Simulation summary

BaHfS3 [R-3c] | MACE-MPA-0 (machine-learned potential) | minimum optical phonon frequency ω_min at the Γ point (imaginary modes negative): 18.40 cm^-1
PtSnTe3S [P3m1, #156], +1% uniaxial strain along [11-20], other dimensions held | r²SCAN+D3(BJ) | minimum optical phonon frequency ω_min at the Γ point (imaginary modes negative): 26.81 cm^-1
Cr3Si-type Mo3Sn, -1% biaxial strain in the (001) plane | CHGNet 0.3.0 (machine-learned potential) | minimum optical phonon frequency ω_min at the Γ point (imaginary modes negative): 74.80 cm^-1
Zr2Ag3 [P4/nmm, #129], +2% biaxial strain in the (100) plane, other dimensions held | GGA-PBEsol | minimum optical phonon frequency ω_min at the Γ point (imaginary modes negative): 52.63 cm^-1
InGa2AlAs4 [Pmm2], +1.6% biaxial strain in the (001) plane | HSE06 hybrid DFT | minimum optical phonon frequency ω_min at the Γ point (imaginary modes negative): 59.29 cm^-1
Ba2LuTaO6 [Fm-3m, #225] | HSE06 hybrid DFT (remark: doubtful: the cell's symmetry or starting geometry may have kept it from a lower structure) | minimum optical phonon frequency ω_min at the Γ point (imaginary modes negative): -46.80 cm^-1
Zr2MoAu [Fm-3m, #225] | HSE06 hybrid DFT | minimum optical phonon frequency ω_min at the Γ point (imaginary modes negative): 126.9 cm^-1
Ti3GaB4 [Pmmm, #47] | GGA-PBEsol | minimum optical phonon frequency ω_min at the Γ point (imaginary modes negative): 179.3 cm^-1 | total EPC strength λ: 0.241 | electronic mean free path at T = 300 K: 8.938 nm
ordered InTe0.5Se0.5 [Cm, #8], +3% uniaxial strain along [010] | MACE-MPA-0+D3(BJ) (machine-learned potential) (remark: doubtful: it relaxed to a cell whose proportions differ from the given one's by over 8%) | minimum optical phonon frequency ω_min at the Γ point (imaginary modes negative): 51.20 cm^-1
Ti2Mo2C3 [C2/m, #12], +2.25% biaxial strain in the (001) plane | HSE06 hybrid DFT | minimum optical phonon frequency ω_min at the Γ point (imaginary modes negative): 181.8 cm^-1
HfSi4C5 [P3m1] | GGA-PBEsol | minimum optical phonon frequency ω_min at the Γ point (imaginary modes negative): 21.22 cm^-1 | mean electronic dielectric constant ε∞: 9.763 | orientationally averaged refractive index in the long-wavelength limit: 3.125
ZrSi5C6 [R3, #146], on the lattice of TiSi5C6 | GGA-PBEsol | minimum optical phonon frequency ω_min at the Γ point (imaginary modes negative): 140.8 cm^-1 | mean electronic dielectric constant ε∞: 9.288 | orientationally averaged refractive index in the long-wavelength limit: 3.048 | Δn (ne − no): 0.051